Computed values

cubic BaF2 in Fm-3m by LDA → calculated minimum direct band gap 6.574 eV [observed: smallest direct gap 11.0 eV (fluorite, single crystal, Γ15-Γ1 interband transition, above exciton peak, reflection spectra)]
BaNiF6 in R-3 by evGW0@r²SCAN → calculated minimum direct band gap 6.176 eV
FrLiHgTeSe in C2221 by r2SCAN → calculated minimum direct band gap 1.117 eV
NiAs-type BaO in P63/mmc, +2% biaxial strain in the (10-10) plane, other dimensions held by GLLB-SC → calculated minimum direct band gap 5.441 eV [observed: unstrained BaO (NaCl type, Fm-3m): smallest direct gap 3.98 eV (single crystal, 2 K, direct gap at X point)]